{"formula": "triclinic MoGa15Ge4Sb8Te4", "sg": "P1, no. 1", "case": "(-1 1 1)-oriented surface", "xc": "r2SCAN+rVV10", "surface energy [J/m²]": 0.78}
{"formula": "RbMoO2(AsO4)", "sg": "Fddd", "case": "(010) surface", "xc": "DFT (r2SCAN)", "surface energy [J/m²]": 0.40}
{"formula": "monoclinic Sc3SiS2", "sg": "C2/m, no. 12", "case": "(1 3 1)-oriented surface", "xc": "DFT (r2SCAN)", "surface energy [J/m²]": 0.72}
{"formula": "tetragonal Pt5CdAs", "sg": "P4/mmm, no. 123", "case": "(1 1 2)-oriented surface", "xc": "DFT (r2SCAN)", "surface energy [J/m²]": 1.34}
{"formula": "monoclinic HfSe2S", "sg": "P21/m, no. 11", "case": "(1 0 -2)-oriented surface", "xc": "DFT (r2SCAN)", "surface energy [J/m²]": 0.13}
{"formula": "cubic Ga8Sb7As", "sg": "F-43m, no. 216", "case": "(3 1 1)-oriented surface", "xc": "r2SCAN+rVV10", "surface energy [J/m²]": 0.75}
{"formula": "orthorhombic Hf3Zr2Ge3", "sg": "Cmcm, no. 63", "case": "(3 1 2)-oriented surface", "xc": "DFT (r2SCAN)", "surface energy [J/m²]": 1.86}
{"formula": "La2Pd3Ga2", "sg": "Cmcm", "case": "(131) surface", "xc": "DFT (r2SCAN)", "surface energy [J/m²]": 1.10}
{"formula": "tetragonal HgGaAlS4", "sg": "I-4, no. 82", "case": "(1 0 0)-oriented surface", "xc": "DFT (r2SCAN)", "surface energy [J/m²]": 0.53}
{"formula": "tetragonal HfZr4N4", "sg": "I4/m, no. 87", "case": "(3 1 0)-oriented surface", "xc": "r2SCAN+rVV10", "surface energy [J/m²]": 1.95}
{"formula": "trigonal SrAs2O6", "sg": "P-31m, no. 162", "case": "(2-1-12)-oriented surface", "xc": "DFT (r2SCAN)", "surface energy [J/m²]": 0.83}
{"formula": "triclinic Bi16O16(CO3)(SO3)7", "sg": "P1, no. 1", "case": "(0 0 1)-oriented surface", "xc": "DFT (r2SCAN)", "surface energy [J/m²]": 0.50}
{"formula": "tetragonal AgCu2AsSe4", "sg": "I-42m, no. 121", "case": "(1 1 0)-oriented surface", "xc": "r2SCAN+rVV10", "remark": "perhaps lowered by a distortion", "surface energy [J/m²]": 0.49}
{"formula": "tetragonal LiCu2TaSe4", "sg": "P-42m, no. 111", "case": "(0 0 1)-oriented surface", "xc": "DFT (r2SCAN)", "surface energy [J/m²]": 0.26}
{"formula": "rhombohedral Sc2S", "sg": "R-3m, no. 166", "case": "(10-11)-oriented surface", "xc": "r2SCAN+rVV10", "surface energy [J/m²]": 1.26}
{"formula": "orthorhombic Sc2Au", "sg": "Pnma, no. 62", "case": "(1 0 0)-oriented surface", "xc": "DFT (PBEsol)", "surface energy [J/m²]": 1.49}
{"formula": "orthorhombic HoCuS2", "sg": "Pnma, no. 62", "case": "(0 1 1)-oriented surface", "xc": "DFT (r2SCAN)", "remark": "perhaps lowered by a distortion", "surface energy [J/m²]": 0.58}
{"formula": "cubic La3YO", "sg": "Pm-3m, no. 221", "case": "(1 1 0)-oriented surface", "xc": "r2SCAN+rVV10", "remark": "perhaps lowered by a distortion", "surface energy [J/m²]": 1.12}
{"formula": "cubic HoCu3Fe4O12", "sg": "Im-3, no. 204", "case": "(1 1 0)-oriented surface", "xc": "DFT (r2SCAN)", "surface energy [J/m²]": 1.10}
{"formula": "hexagonal V5Si3B", "sg": "P63/mcm, no. 193", "case": "(11-22)-oriented surface", "xc": "DFT (r2SCAN)", "surface energy [J/m²]": 2.71}
{"formula": "tetragonal Y2RhGa8", "sg": "P4/mmm, no. 123", "case": "(0 0 1)-oriented surface", "xc": "DFT (r2SCAN)", "surface energy [J/m²]": 0.85}
{"formula": "tetragonal Pd4CdSi2", "sg": "P42/mnm, no. 136", "case": "(0 0 1)-oriented surface", "xc": "DFT (r2SCAN)", "surface energy [J/m²]": 1.33}
{"formula": "PbCu16Cd7Si8Se24S8", "sg": "Cm", "case": "(11-2) surface", "xc": "DFT (r2SCAN)", "surface energy [J/m²]": 0.45}
{"formula": "monoclinic Rb2SiS3", "sg": "C2/m, no. 12", "case": "(1 1 0)-oriented surface", "xc": "r2SCAN+rVV10", "remark": "perhaps lowered by a distortion", "surface energy [J/m²]": 0.28}
{"formula": "hexagonal ScPtIn", "sg": "P-62m, no. 189", "case": "(30-32)-oriented surface", "xc": "DFT (r2SCAN)", "surface energy [J/m²]": 1.27}
{"formula": "rhombohedral cesium hexafluoroantimonate (CsSbF6)", "sg": "R-3, no. 148", "case": "(11-20)-oriented surface", "xc": "DFT (r2SCAN)", "surface energy [J/m²]": 0.11}
{"formula": "Lu4Ti3O12", "sg": "P-1", "case": "(001) surface", "xc": "DFT (r2SCAN)", "surface energy [J/m²]": 1.03}
{"formula": "orthorhombic AgAsS", "sg": "Pnma, no. 62", "case": "(1 0 0)-oriented surface", "xc": "r2SCAN+rVV10", "surface energy [J/m²]": 0.43}
{"formula": "triclinic PbMg8Cd15S24", "sg": "P1, no. 1", "case": "(1 0 -1)-oriented surface", "xc": "DFT (r2SCAN)", "surface energy [J/m²]": 0.45}
{"formula": "ZrGeO4", "sg": "I41/a", "case": "(114) surface", "xc": "r2SCAN+rVV10", "surface energy [J/m²]": 1.58}
{"formula": "orthorhombic Mg4NiPb", "sg": "Immm, no. 71", "case": "(0 0 1)-oriented surface, ISPIN = 1", "xc": "DFT (r2SCAN)", "surface energy [J/m²]": 0.48}
{"formula": "trigonal zirconium tungsten molybdate (ZrWMoO8)", "sg": "P3m1, no. 156", "case": "(01-11)-oriented surface", "xc": "r2SCAN+D4", "surface energy [J/m²]": 0.61}